Crystal; Symmetry; Method; Bulk modulus in HSE06 [GPa]; Shear modulus in HSE06 [GPa]; Young's modulus in HSE06 [GPa]
Y2CTe; R-3m; HSE06 hybrid DFT; 91.9; 62; 151
beta-MgMoO₄; C2/m; HSE06 hybrid DFT; 90; 39; 102